Relaxed structures from a DFT study of these cases, among others:
- the reaction HfH2* + F* + H2(g) → HfH3* + HF(g) at a top Hf atom (originally bonded to 6 F) on HfF4(-111)
- the reaction HfH3* + F* → Hf vacancy + HfH3F(g) at a top Hf atom (originally bonded to 6 F) on HfF4(-111)
- the reaction Hf* + 4 F* → Hf vacancy + HfF4(g) at a top Hf atom (originally bonded to 6 F) on HfF4(-111)
- the reaction Hf* + 4 F* + 3 H2(g) → Hf vacancy + HfH3F(g) + 3 HF(g) at a top Hf atom (originally bonded to 6 F) on HfF4(-111)
- the etch reaction HfF4(s) + 3 H2(g) → HfH3F(g) + 3 HF(g) of bulk HfF4 (C2/c)
- the reaction HfH2* + F* + SiH4(g) → HfH3* + SiH3F(g) at a top Hf atom (originally bonded to 6 F) on HfF4(-111)
- the reaction Hf* + 4 F* + 3 SiH4(g) → Hf vacancy + HfH3F(g) + 3 SiH3F(g) at a top Hf atom (originally bonded to 6 F) on HfF4(-111)
- a top Hf atom (originally bonded to 6 F) carrying 2 H (the surface has 2 F fewer) on HfF4(-111)

They can include metastable forms and reference structures, such as a clean host or a free molecule. Learned potentials proposed many of the starting structures, and made any amorphous part.

A slab (F153H3Hf39), relaxed in r2SCAN+rVV10 with the first 69 atoms held:
195
Lattice="12.5099 0 0 -5.5877 14.193 0 0 0 35" pbc="T T F"
F 2.806 2.562 6
F 9.289 7.303 6.003
F 3.25 12.025 6.001
F 7.399 2.317 6.46
F 1.357 7.042 6.458
F 7.832 11.774 6.458
F 9.179 4.508 6.99
F 3.135 9.234 7.002
F -2.896 13.965 7
Hf 2.873 1.562 7.592
Hf 9.352 6.297 7.591
Hf 3.318 11.026 7.593
F 4.962 1.694 7.654
F -1.068 6.424 7.657
F 5.406 11.157 7.656
F 10.967 2.08 7.878
F 4.935 6.812 7.878
F -1.099 11.543 7.879
F 0.926 1.595 8.066
F 7.404 6.326 8.066
F 1.37 11.058 8.068
Hf 6.797 2.468 8.224
Hf 0.766 7.2 8.225
Hf 7.242 11.93 8.226
F 5.95 4.295 8.403
F -0.084 9.026 8.404
F 6.392 13.757 8.407
F 2.838 3.26 8.813
F 9.318 7.992 8.816
F 3.283 12.723 8.813
F 7.476 0.687 8.967
F 1.449 5.42 8.967
F 7.925 10.15 8.967
F 8.323 3.148 9.326
F 2.291 7.88 9.329
F -3.742 12.61 9.329
F 3.163 0.768 9.55
Hf 11.789 1.54 9.489
F 9.638 5.498 9.549
Hf 5.758 6.271 9.489
Hf -0.275 11.001 9.49
F 3.607 10.232 9.551
F 9.937 0.584 9.859
F 3.909 5.311 9.859
F -2.126 10.045 9.86
F 5.786 2.323 10.029
F 0.604 3.093 10.028
F -0.245 7.053 10.029
F 7.082 7.824 10.027
F 6.231 11.78 10.029
F 1.05 12.554 10.03
F 10.603 3.17 10.136
F 4.571 7.9 10.135
F -1.461 12.632 10.136
F 0.861 0.434 10.394
F 7.336 5.162 10.395
F 1.303 9.893 10.395
Hf 2.266 4.192 10.596
Hf 8.743 8.924 10.597
Hf 2.71 13.655 10.597
F 3.833 2.986 11.087
Hf 9.09 4.203 11.057
F -2.197 7.72 11.088
Hf 3.058 8.934 11.057
F 4.281 12.452 11.087
Hf -2.975 13.665 11.057
F 6.87 0.623 11.476
F 0.838 5.354 11.476
F 7.316 10.086 11.477
F 11.546 1.488 11.614
F 5.513 6.223 11.617
F -0.53 10.932 11.625
F 4.399 0.498 11.7
F -1.626 5.229 11.689
F 4.843 9.962 11.697
F 7.502 3.019 11.782
F 1.453 7.766 11.789
F -4.568 12.491 11.78
Hf 5.531 2.191 12.037
Hf -0.499 6.921 12.043
Hf 5.977 11.653 12.04
F 9.23 0.403 12.233
F 3.196 5.133 12.239
F 1.705 3.046 12.299
F 8.18 7.762 12.279
F -2.845 9.86 12.254
F 2.149 12.511 12.304
F 9.875 3.011 12.583
F 3.835 7.742 12.584
F -2.196 12.463 12.584
F 2.082 0.613 12.655
F 8.561 5.336 12.652
F 2.518 10.074 12.654
F 5.469 4.083 12.84
F -0.589 8.809 12.905
F 5.905 13.55 12.852
Hf 10.636 1.264 13.443
F 3.926 2.245 13.428
F -2.103 6.947 13.415
F 4.368 11.7 13.42
Hf 4.606 5.99 13.454
Hf -1.44 10.724 13.467
F 0.118 1.556 13.839
F 6.299 1.581 13.814
F 0.281 6.319 13.82
F 6.606 6.262 13.839
F 6.765 11.064 13.804
F 0.553 10.997 13.857
Hf 2.058 2.112 14.18
Hf 8.537 6.85 14.161
Hf 2.498 11.562 14.178
F 8.716 1.521 14.307
F 2.694 6.277 14.321
F -3.333 11.01 14.358
F 1.432 4.048 14.525
F 7.945 8.786 14.483
F 1.816 13.484 14.536
F 10.743 2.78 14.929
F 4.739 7.477 14.944
F -1.315 12.256 14.936
F 2.682 0.228 15.007
F 9.182 4.986 15.005
F 3.147 9.703 15.003
F 10.762 0.126 15.168
F 4.713 4.822 15.156
F -1.374 9.615 15.248
Hf 7.206 1.143 15.634
Hf 1.196 5.896 15.649
F 3.462 2.507 15.743
F -2.575 7.29 15.709
F 5.805 9.597 15.659
Hf 7.64 10.595 15.651
F 3.912 11.99 15.721
F 5.306 0.196 15.782
F -0.689 4.9 15.769
F 1.029 2.094 16.01
F 7.511 6.844 15.995
F 1.501 11.492 16.02
F 6.023 2.735 16.105
F -0.04 7.458 16.106
F 6.471 12.199 16.087
F 8.697 0.028 16.429
F 8.616 2.583 16.524
Hf 10.119 3.953 16.506
F 2.678 4.766 16.464
F 2.561 7.347 16.549
Hf 4.118 8.701 16.516
Hf -1.96 13.406 16.526
F -3.505 9.432 16.585
F -3.444 12.014 16.604
Hf 4.381 3.818 17.119
Hf -1.663 8.554 17.136
Hf 4.825 13.312 17.086
F 12.158 0.207 17.336
F 6.107 4.951 17.327
F 11.391 2.602 17.436
F 0.119 9.634 17.384
F -0.64 12.056 17.423
F 2.107 0.238 17.472
F 8.568 4.93 17.47
F 5.361 7.357 17.481
H 7.161 10.397 17.509
F 6.875 0.87 17.629
F 0.847 5.626 17.644
F 2.671 9.716 17.561
H 4.971 9.716 17.84
Hf 7.296 6.517 18.032
Hf 0.788 1.809 18.063
F 2.607 2.713 18.084
F -1.657 4.932 18.114
F 9.175 7.352 18.078
Hf 1.259 11.254 18.079
F 3.054 12.212 18.071
F 4.372 0.146 18.16
F 9.986 0.271 18.536
F 5.188 2.564 18.612
F 3.961 4.95 18.582
F -0.815 7.341 18.644
F -2.086 9.74 18.561
F 5.635 12.057 18.561
F 7.049 8.38 19.026
F 0.409 3.588 19.208
Hf 6.329 10.267 19.247
F 0.869 13.037 19.227
Hf 5.905 0.818 19.475
Hf -0.142 5.564 19.476
F 0.742 0.932 19.718
F 7.185 5.728 19.728
F 1.2 10.408 19.749
H 4.775 9.739 20.03
F 7.398 1.554 20.344
F 1.336 6.249 20.407
F 7.374 10.906 20.672
F -1.415 5.34 20.843
F 4.676 0.626 20.886

A slab (F153H3Hf39), relaxed in r2SCAN+rVV10 with the first 69 atoms held:
195
Lattice="12.5099 0 0 -5.5877 14.193 0 0 0 35" pbc="T T F"
F 2.806 2.562 6
F 9.289 7.303 6.003
F 3.25 12.025 6.001
F 7.399 2.317 6.46
F 1.357 7.042 6.458
F 7.832 11.774 6.458
F 9.179 4.508 6.99
F 3.135 9.234 7.002
F -2.896 13.965 7
Hf 2.873 1.562 7.592
Hf 9.352 6.297 7.591
Hf 3.318 11.026 7.593
F 4.962 1.694 7.654
F -1.068 6.424 7.657
F 5.406 11.157 7.656
F 10.967 2.08 7.878
F 4.935 6.812 7.878
F -1.099 11.543 7.879
F 0.926 1.595 8.066
F 7.404 6.326 8.066
F 1.37 11.058 8.068
Hf 6.797 2.468 8.224
Hf 0.766 7.2 8.225
Hf 7.242 11.93 8.226
F 5.95 4.295 8.403
F -0.084 9.026 8.404
F 6.392 13.757 8.407
F 2.838 3.26 8.813
F 9.318 7.992 8.816
F 3.283 12.723 8.813
F 7.476 0.687 8.967
F 1.449 5.42 8.967
F 7.925 10.15 8.967
F 8.323 3.148 9.326
F 2.291 7.88 9.329
F -3.742 12.61 9.329
F 3.163 0.768 9.55
Hf 11.789 1.54 9.489
F 9.638 5.498 9.549
Hf 5.758 6.271 9.489
Hf -0.275 11.001 9.49
F 3.607 10.232 9.551
F 9.937 0.584 9.859
F 3.909 5.311 9.859
F -2.126 10.045 9.86
F 5.786 2.323 10.029
F 0.604 3.093 10.028
F -0.245 7.053 10.029
F 7.082 7.824 10.027
F 6.231 11.78 10.029
F 1.05 12.554 10.03
F 10.603 3.17 10.136
F 4.571 7.9 10.135
F -1.461 12.632 10.136
F 0.861 0.434 10.394
F 7.336 5.162 10.395
F 1.303 9.893 10.395
Hf 2.266 4.192 10.596
Hf 8.743 8.924 10.597
Hf 2.71 13.655 10.597
F 3.833 2.986 11.087
Hf 9.09 4.203 11.057
F -2.197 7.72 11.088
Hf 3.058 8.934 11.057
F 4.281 12.452 11.087
Hf -2.975 13.665 11.057
F 6.87 0.623 11.476
F 0.838 5.354 11.476
F 7.316 10.086 11.477
F 11.546 1.493 11.613
F 5.513 6.221 11.616
F -0.527 10.938 11.619
F 4.4 0.499 11.701
F -1.628 5.231 11.692
F 4.843 9.963 11.699
F 7.502 3.02 11.783
F 1.458 7.762 11.788
F -4.567 12.491 11.779
Hf 5.531 2.19 12.038
Hf -0.499 6.921 12.042
Hf 5.978 11.653 12.043
F 9.229 0.409 12.23
F 3.197 5.132 12.239
F -2.838 9.863 12.241
F 1.705 3.05 12.3
F 8.183 7.78 12.3
F 2.154 12.52 12.312
F 9.876 3.016 12.586
F 8.562 5.344 12.65
F 3.838 7.742 12.583
F -2.198 12.466 12.583
F 2.08 0.617 12.651
F 2.52 10.078 12.651
F 5.469 4.082 12.841
F 5.904 13.553 12.843
F -0.58 8.811 12.887
Hf 10.635 1.265 13.442
F 3.926 2.245 13.427
F -2.103 6.958 13.423
F 4.371 11.7 13.429
Hf 4.608 5.989 13.452
Hf -1.436 10.723 13.461
F 0.117 1.563 13.836
F 6.301 1.581 13.816
F 0.28 6.312 13.816
F 6.605 6.269 13.834
F 0.556 11.016 13.845
F 6.771 11.076 13.808
Hf 2.057 2.113 14.178
Hf 8.536 6.847 14.171
Hf 2.499 11.56 14.182
F 8.715 1.521 14.308
F 2.697 6.278 14.32
F -3.317 10.971 14.348
F 1.435 4.052 14.528
F 7.897 8.772 14.535
F 1.822 13.484 14.56
F 10.74 2.772 14.937
F 4.737 7.487 14.937
F -1.321 12.257 14.931
F 2.676 0.234 14.999
F 9.188 4.982 15.001
F 3.118 9.695 15.005
F 10.776 0.116 15.155
F 4.728 4.829 15.159
F -1.319 9.605 15.227
Hf 7.205 1.142 15.637
Hf 1.198 5.89 15.643
F 3.458 2.514 15.741
F -2.583 7.289 15.722
F 5.732 9.662 15.661
Hf 7.642 10.597 15.661
F 3.9 11.99 15.736
F 5.294 0.201 15.776
F -0.688 4.895 15.771
F 1.024 2.102 16.009
F 7.507 6.806 16.002
F 1.491 11.484 16.02
F 6.017 2.725 16.112
F -0.037 7.448 16.095
F 6.464 12.193 16.113
F 8.73 0.069 16.433
F 8.6 2.598 16.528
Hf 10.119 3.952 16.511
F 2.694 4.783 16.463
F 2.563 7.363 16.539
Hf 4.121 8.698 16.508
Hf -1.969 13.407 16.517
F -3.416 9.491 16.558
F -3.472 12.044 16.563
Hf 4.384 3.817 17.122
Hf -1.638 8.567 17.123
Hf 4.83 13.318 17.083
F 12.161 0.203 17.338
F 6.117 4.929 17.344
F 11.385 2.593 17.441
F 0.166 9.615 17.36
H 7.163 10.258 17.445
F -0.661 12.039 17.411
F 2.108 0.254 17.463
F 8.586 4.947 17.474
F 5.352 7.329 17.452
F 6.863 0.823 17.627
F 0.854 5.622 17.637
F 2.726 9.75 17.569
Hf 7.289 6.514 18.046
H 5.005 9.608 17.958
Hf 0.789 1.811 18.062
F 2.606 2.722 18.082
F -1.649 4.917 18.126
F 9.126 7.407 18.082
Hf 1.236 11.262 18.075
F 2.994 12.253 18.068
F 4.361 0.128 18.161
F 5.527 11.973 18.53
F 10.009 0.237 18.568
F 5.185 2.548 18.608
F 3.967 4.945 18.592
F -0.827 7.32 18.626
F -1.999 9.727 18.578
F 6.939 8.322 19.119
F 0.414 3.589 19.211
Hf 6.347 10.261 19.258
F 0.815 13.008 19.255
H 7.989 11.019 19.417
Hf 5.886 0.8 19.477
Hf -0.132 5.566 19.473
F 0.746 0.938 19.719
F 7.219 5.683 19.724
F 1.244 10.382 19.731
F 7.397 1.511 20.335
F 1.361 6.269 20.369
F 4.658 0.645 20.893
F -1.379 5.366 20.866
F 5.646 10.272 21.005

A slab (F153H3Hf39), relaxed in r2SCAN+rVV10 with the first 69 atoms held:
195
Lattice="12.5099 0 0 -5.5877 14.193 0 0 0 35" pbc="T T F"
F 2.806 2.562 6
F 9.289 7.303 6.003
F 3.25 12.025 6.001
F 7.399 2.317 6.46
F 1.357 7.042 6.458
F 7.832 11.774 6.458
F 9.179 4.508 6.99
F 3.135 9.234 7.002
F -2.896 13.965 7
Hf 2.873 1.562 7.592
Hf 9.352 6.297 7.591
Hf 3.318 11.026 7.593
F 4.962 1.694 7.654
F -1.068 6.424 7.657
F 5.406 11.157 7.656
F 10.967 2.08 7.878
F 4.935 6.812 7.878
F -1.099 11.543 7.879
F 0.926 1.595 8.066
F 7.404 6.326 8.066
F 1.37 11.058 8.068
Hf 6.797 2.468 8.224
Hf 0.766 7.2 8.225
Hf 7.242 11.93 8.226
F 5.95 4.295 8.403
F -0.084 9.026 8.404
F 6.392 13.757 8.407
F 2.838 3.26 8.813
F 9.318 7.992 8.816
F 3.283 12.723 8.813
F 7.476 0.687 8.967
F 1.449 5.42 8.967
F 7.925 10.15 8.967
F 8.323 3.148 9.326
F 2.291 7.88 9.329
F -3.742 12.61 9.329
F 3.163 0.768 9.55
Hf 11.789 1.54 9.489
F 9.638 5.498 9.549
Hf 5.758 6.271 9.489
Hf -0.275 11.001 9.49
F 3.607 10.232 9.551
F 9.937 0.584 9.859
F 3.909 5.311 9.859
F -2.126 10.045 9.86
F 5.786 2.323 10.029
F 0.604 3.093 10.028
F -0.245 7.053 10.029
F 7.082 7.824 10.027
F 6.231 11.78 10.029
F 1.05 12.554 10.03
F 10.603 3.17 10.136
F 4.571 7.9 10.135
F -1.461 12.632 10.136
F 0.861 0.434 10.394
F 7.336 5.162 10.395
F 1.303 9.893 10.395
Hf 2.266 4.192 10.596
Hf 8.743 8.924 10.597
Hf 2.71 13.655 10.597
F 3.833 2.986 11.087
Hf 9.09 4.203 11.057
F -2.197 7.72 11.088
Hf 3.058 8.934 11.057
F 4.281 12.452 11.087
Hf -2.975 13.665 11.057
F 6.87 0.623 11.476
F 0.838 5.354 11.476
F 7.316 10.086 11.477
F 11.551 1.497 11.612
F 5.494 6.204 11.604
F -0.522 10.949 11.608
F 4.404 0.504 11.699
F -1.636 5.233 11.698
F 4.838 9.963 11.701
F 7.498 3.027 11.787
F 1.469 7.752 11.781
F -4.561 12.472 11.797
Hf 5.536 2.194 12.045
Hf -0.499 6.923 12.039
Hf 5.979 11.643 12.051
F 9.234 0.408 12.229
F -2.829 9.871 12.227
F 1.702 3.049 12.293
F 3.193 5.133 12.256
F 8.193 7.829 12.343
F 2.148 12.535 12.326
F 2.08 0.627 12.637
F 9.873 3.021 12.587
F 8.542 5.364 12.637
F 3.835 7.742 12.575
F -2.192 12.477 12.581
F 2.522 10.078 12.655
F -0.558 8.818 12.834
F 5.93 13.541 12.819
F 5.464 4.09 12.87
Hf 10.641 1.261 13.439
F 3.931 2.245 13.423
F -2.096 6.974 13.428
Hf -1.426 10.721 13.447
F 4.363 11.724 13.43
Hf 4.604 6.011 13.457
F 0.127 1.55 13.836
F 6.317 1.586 13.823
F 0.289 6.328 13.814
F 6.581 6.356 13.786
F 6.673 10.917 13.839
F 0.558 11.039 13.811
Hf 2.06 2.121 14.167
Hf 8.537 6.831 14.179
Hf 2.493 11.564 14.184
F 8.724 1.531 14.307
F -3.364 10.988 14.289
F 2.706 6.3 14.352
F 1.431 4.061 14.497
F 1.889 13.503 14.61
F 7.821 8.747 14.662
F 10.749 2.737 14.946
F 9.262 4.971 14.94
F 4.725 7.613 14.906
F -1.327 12.25 14.919
F 2.686 0.259 14.966
F 3.15 9.706 15.006
F 10.762 0.067 15.096
F -1.305 9.571 15.142
F 4.779 4.905 15.198
Hf 1.168 5.847 15.636
F 5.32 0.199 15.747
Hf 7.24 1.155 15.655
F 3.473 2.538 15.731
F -0.692 4.868 15.74
F -2.623 7.323 15.72
Hf 7.704 10.612 15.655
F 3.864 11.99 15.74
F 1.029 2.134 16
F 7.503 6.636 15.963
F 1.431 11.487 15.995
F 6.511 12.228 15.991
F 6.026 2.725 16.12
F -0.079 7.399 16.121
F 5.737 9.755 16.215
F 2.709 4.786 16.43
F 8.829 0.158 16.514
F 8.579 2.618 16.522
Hf 10.118 3.952 16.508
F -3.279 9.61 16.53
F -3.458 12.107 16.477
Hf -1.951 13.454 16.482
F 2.457 7.332 16.578
Hf 3.983 8.623 16.551
Hf 4.397 3.841 17.131
Hf 4.87 13.255 17.06
Hf -1.643 8.524 17.163
F 12.157 0.209 17.27
F 5.244 7.232 17.341
F 0.097 9.63 17.33
F 2.106 0.262 17.429
F 6.13 4.915 17.449
F 8.624 4.962 17.393
F -0.727 12.053 17.415
F 11.367 2.576 17.455
H 7.337 8.598 17.524
F 2.608 9.777 17.507
F 6.859 0.788 17.627
F 0.84 5.526 17.62
H 7.546 10.746 17.577
Hf 0.785 1.807 18.049
Hf 7.296 6.572 18.041
F 2.873 12.289 18.045
F 4.358 0.18 18.13
F 2.599 2.721 18.071
F -1.629 4.911 18.124
F 9.213 7.384 18.1
Hf 1.163 11.289 18.065
F 5.374 11.582 18.197
H 4.57 9.239 18.316
F 5.191 2.567 18.614
F 3.917 4.949 18.593
F -2.024 9.654 18.649
Hf 6.366 9.791 18.649
F -0.76 7.306 18.657
F 4.576 14.132 18.712
F 0.407 3.544 19.236
F 0.723 13.009 19.285
Hf 5.869 0.816 19.482
Hf -0.118 5.53 19.485
F 6.459 7.917 19.473
F 0.752 0.884 19.678
F 7.568 5.634 19.651
F 1.189 10.378 19.706
F 7.049 10.495 20.237
F 7.408 1.483 20.324
F 1.412 6.216 20.332
F 4.633 0.697 20.892
F -1.328 5.332 20.907

A slab (F153H3Hf39), relaxed in r2SCAN+rVV10 with the first 69 atoms held:
195
Lattice="12.5099 0 0 -5.5877 14.193 0 0 0 35" pbc="T T F"
F 2.806 2.562 6
F 9.289 7.303 6.003
F 3.25 12.025 6.001
F 7.399 2.317 6.46
F 1.357 7.042 6.458
F 7.832 11.774 6.458
F 9.179 4.508 6.99
F 3.135 9.234 7.002
F -2.896 13.965 7
Hf 2.873 1.562 7.592
Hf 9.352 6.297 7.591
Hf 3.318 11.026 7.593
F 4.962 1.694 7.654
F -1.068 6.424 7.657
F 5.406 11.157 7.656
F 10.967 2.08 7.878
F 4.935 6.812 7.878
F -1.099 11.543 7.879
F 0.926 1.595 8.066
F 7.404 6.326 8.066
F 1.37 11.058 8.068
Hf 6.797 2.468 8.224
Hf 0.766 7.2 8.225
Hf 7.242 11.93 8.226
F 5.95 4.295 8.403
F -0.084 9.026 8.404
F 6.392 13.757 8.407
F 2.838 3.26 8.813
F 9.318 7.992 8.816
F 3.283 12.723 8.813
F 7.476 0.687 8.967
F 1.449 5.42 8.967
F 7.925 10.15 8.967
F 8.323 3.148 9.326
F 2.291 7.88 9.329
F -3.742 12.61 9.329
F 3.163 0.768 9.55
Hf 11.789 1.54 9.489
F 9.638 5.498 9.549
Hf 5.758 6.271 9.489
Hf -0.275 11.001 9.49
F 3.607 10.232 9.551
F 9.937 0.584 9.859
F 3.909 5.311 9.859
F -2.126 10.045 9.86
F 5.786 2.323 10.029
F 0.604 3.093 10.028
F -0.245 7.053 10.029
F 7.082 7.824 10.027
F 6.231 11.78 10.029
F 1.05 12.554 10.03
F 10.603 3.17 10.136
F 4.571 7.9 10.135
F -1.461 12.632 10.136
F 0.861 0.434 10.394
F 7.336 5.162 10.395
F 1.303 9.893 10.395
Hf 2.266 4.192 10.596
Hf 8.743 8.924 10.597
Hf 2.71 13.655 10.597
F 3.833 2.986 11.087
Hf 9.09 4.203 11.057
F -2.197 7.72 11.088
Hf 3.058 8.934 11.057
F 4.281 12.452 11.087
Hf -2.975 13.665 11.057
F 6.87 0.623 11.476
F 0.838 5.354 11.476
F 7.316 10.086 11.477
F 11.554 1.499 11.614
F 5.5 6.209 11.605
F -0.536 10.956 11.622
F 4.406 0.499 11.706
F -1.639 5.239 11.705
F 4.843 9.958 11.701
F 7.5 3.027 11.784
F 1.464 7.753 11.785
F -4.563 12.492 11.783
Hf 5.535 2.193 12.041
Hf -0.495 6.928 12.036
Hf 5.992 11.635 12.077
F 9.229 0.418 12.233
F 3.196 5.129 12.242
F -2.843 9.878 12.23
F 1.699 3.052 12.289
F 8.171 7.815 12.327
F 2.15 12.524 12.321
F 2.085 0.634 12.637
F 9.877 3.027 12.586
F 8.525 5.354 12.63
F 3.833 7.738 12.574
F 2.524 10.082 12.644
F -2.217 12.466 12.609
F -0.576 8.818 12.835
F 5.907 13.548 12.844
F 5.469 4.094 12.869
Hf 10.643 1.265 13.438
F 3.932 2.259 13.421
Hf 4.597 6.008 13.448
F -2.107 6.977 13.419
Hf -1.448 10.721 13.467
F 4.369 11.689 13.451
F 0.13 1.552 13.842
F 6.321 1.597 13.813
F 0.279 6.365 13.835
F 6.573 6.352 13.795
F 0.552 10.994 13.841
F 6.799 10.981 13.812
Hf 8.524 6.819 14.137
Hf 2.061 2.132 14.163
Hf 2.485 11.564 14.189
F 8.73 1.554 14.312
F 2.695 6.279 14.308
F -3.283 10.852 14.429
F 1.428 4.081 14.482
F 1.849 13.497 14.568
F 8.028 8.724 14.699
F 10.771 2.778 14.936
F 9.253 4.962 14.932
F 4.697 7.569 14.915
F -1.296 12.243 14.945
F 2.713 0.288 14.967
F 3.026 9.687 15.013
F 10.752 0.124 15.132
F 4.726 4.894 15.195
F -1.27 9.478 15.172
Hf 7.239 1.159 15.643
Hf 1.213 5.874 15.633
F 5.344 0.215 15.744
F 3.481 2.543 15.731
F -2.556 7.223 15.719
F -0.662 4.92 15.764
F 5.57 9.84 15.752
Hf 7.655 10.57 15.804
F 3.836 11.995 15.754
F 7.532 6.657 15.945
F 1.045 2.165 15.999
F 1.401 11.492 16.035
F 6.447 12.234 15.97
F 6.031 2.745 16.103
F -0.02 7.497 16.123
F -3.465 12.214 16.437
F 8.742 0.082 16.467
F 8.617 2.627 16.537
Hf 10.133 3.965 16.497
F 2.644 4.738 16.458
F 2.549 7.333 16.511
Hf 4.057 8.719 16.523
Hf -1.935 13.481 16.49
F -3.029 9.835 16.872
Hf -1.643 8.434 17.021
Hf 4.398 3.842 17.119
H 7.276 9.143 17.063
Hf 4.883 13.293 17.067
F 12.197 0.238 17.28
F 5.333 7.288 17.341
F 6.148 4.924 17.368
F 8.653 5.024 17.411
F 2.138 0.316 17.46
F 11.403 2.631 17.454
F 2.487 9.702 17.505
F -0.68 12.137 17.46
F 6.881 0.89 17.638
F 0.853 5.721 17.648
F -0.238 9.736 17.643
H 7.519 11.113 17.601
Hf 0.807 1.833 18.049
Hf 7.262 6.577 17.992
F 9.149 7.557 18.026
F 4.395 0.251 18.122
F 2.631 2.751 18.091
F -1.609 4.982 18.088
Hf 1.219 11.327 18.099
F 2.981 12.229 18.093
F 4.839 9.519 18.215
F 5.589 11.924 18.389
F 3.951 5.031 18.531
F 10.083 0.201 18.568
F 5.208 2.636 18.634
F -0.891 7.398 18.67
Hf 6.709 10.176 19.03
F 0.446 3.637 19.204
F 6.797 8.131 19.291
F 0.831 13.083 19.267
Hf 5.904 0.878 19.483
Hf -0.135 5.585 19.479
F 7.387 5.63 19.604
F -3.994 10.21 19.594
F 0.744 0.967 19.708
F 1.187 10.444 19.756
F 7.397 1.61 20.354
F 1.312 6.358 20.389
H 6.054 10.752 20.637
F -1.405 5.351 20.843
F 4.656 0.689 20.878
